Simulation summary

Within r²SCAN, P2Se (space group P-3m1, No. 164) is found to have a mean density of states in a window of roughly ±0.2 eV centred on EF of 0.071 states/eV per atom.